Simulation summary

Ta3AlC2 [R3m]; r2SCAN with spin-orbit coupling; mean spin-splitting energy ⟨ΔE⟩ at EF (r²SCAN): 23 meV
As3GaInPtSr2 [P3m1, #156]; r2SCAN with spin-orbit coupling; mean spin-splitting energy ⟨ΔE⟩ at EF (r²SCAN): 150 meV